Computed values

When PbRu3O8 (Cmmm) (-0.5% biaxial strain in the (001) plane) is calculated with r2SCAN, the calculated band gap is 0.00 eV.